- amorphous Al$_2$O$_3$ with 7.2 OH groups/nm², surface Al atom (bonded to 5 O, and to N of the adsorbate; 1.8 Å below the adsorbate-free surface's top heavy atom) beside intact adsorbed SiH(NMe2)3, coverage = 0.90/nm2: HSE06 ΔSCF on r2SCAN+rVV10 geometries (remark: its lab check passed, but had no case like this; one small patch, and a learned potential made the glass; the surface is metastable, as it has a lower form; its calibration, in a metal, may not carry over) core-level Al 2p3/2 binding energy (from the vacuum level of the adsorbate-free surface, calibrated to one measured line) 79.83 eV
- bare NiAl(110), surface Al atom (bonded to 6 Ni and 4 Al, and to Cl of the adsorbate; level with the adsorbate-free surface's top heavy atom; one of 3 alike) beside reacted PCl3 (split into P (on Al and Ni) and 3 × Cl (on Al and Ni)), coverage 1.08 per nm²: PBEsol ΔSCF on r2SCAN+rVV10 geometries (remark: its lab check passed, but had no case like this; its calibration, in a metal, may not carry over; other products may be lower) core-level Al 2p3/2 binding energy (from the Fermi level, calibrated to one measured line) 72.83 eV
- bare RuAl(110) surface, surface Al atom (bonded to 6 Ru and Al, and to N and Si of the adsorbate; 0.2 Å above the adsorbate-free surface's top heavy atom) beside reacted SiH3(NEt2) (split into C4H11NSi (on Al and Ru) and 2 × H (on Ru)), coverage = 1.00/nm2: PBEsol ΔSCF on r2SCAN+rVV10 geometries (remark: its lab check passed, but had no case like this; its calibration, in a metal, may not carry over; other products may be lower) core-level Al 2p3/2 binding energy (from the Fermi level, calibrated to one measured line) 72.30 eV
- bare AlN(10-10) surface, surface Al atom (bonded to 4 N, and to Al of the adsorbate; 1.1 Å below the adsorbate-free surface's top heavy atom) beside reacted AlCl3 (split into AlCl2 (on Al and N) and Cl (on Al)), coverage = 1.08/nm2: PBEsol ΔSCF on r2SCAN+rVV10 geometries (remark: its lab check passed, but had no case like this; its calibration, in a metal, may not carry over; other products may be lower) core-level Al 2p3/2 binding energy (from the vacuum level of the adsorbate-free surface, calibrated to one measured line) 77.74 eV